Sr2GeO4 [P2_1/m], at 4 GPa by rev-vdW-DF2 => calculated direct band gap 3.943 eV
Ti2AlC MAX phase [P63/mmc] by TM => mean atomic volume 13.7 Å^3/atom